Simulation summary

DFT-r2SCAN gives Al$_3$B$_3$N$_3$SbP$_2$ (P-62m) (remark: doubtful: it includes the strain energy of another functional's geometry) a ΔH$_{mix}$ relative to AlBNP (P-6m2) and AlBNSb (P-6m2) of -53.88 meV per atom.